Calculated properties

a-La36.3Hf3.6O57.1N3; r2SCAN+rVV10 (remark: a learned potential made the glass); density: 6.445 g cm⁻³; elastic modulus: 80.8 GPa; average number of nearest neighbors per cation: 6.18; bond length averaged over all bonds: 2.424 Å; per-atom formation energy: -3.55 eV/atom
a-GeSbS (atomic ratio Ge:Sb:S = 15:19:66); a learned potential; density: 3.225 g cm⁻³; atomic number density ρ_0: 35.19 atoms/nm³